Computed values

Task: estimate the r2SCAN+rVV10 result for the reaction Si-H* + AlMe3 → Si-AlMe2* + CH4 (ligand exchange on a hydrogen-ended surface) on 4H-SiC(0001), with one H on each top Si atom (0.98 nm² cell) (remark: on the hexagonally stacked one of this polytype's two terraces).
Answer: length of the new Al-Si bond in the product 2.53 Å